Simulation summary

C16H19BrN2O (space group P-1) by HSE06 => theoretical band-gap energy 4.2 eV
Y2OSeF2 (space group P63/m) by HSE06 => theoretical band-gap energy 3.9 eV